Formula; Case; Functional; Remark; Line resistance (8 nm trench width) [Ω/μm]; Line resistance (10 nm trench width) [Ω/μm]; Line resistance (15 nm trench width) [Ω/μm]; Line resistance (20 nm trench width) [Ω/μm]; Line resistance (50 nm trench width) [Ω/μm]
a polycrystalline fcc Au interconnect line with a 0.5 nm nonconducting liner; trench twice as deep as wide, 295 K, diffuse walls, grains as long as the conductor is wide; r2SCAN + a Boltzmann-Landauer line model; "not checked against measurements; some of the line model's inputs missed their lab checks; the functionals differ widely on the bulk resistivity; the grain boundaries' resistance may not be converged; the grain boundaries' resistance may depend on the cell"; 1350; 690; 214; 96.4; 9.18